DFT results

NbPb2ScO6 (space group #25) was studied in SevenNet-l3i5 (machine-learned potential), where its volume equals 14.4 Å³/atom.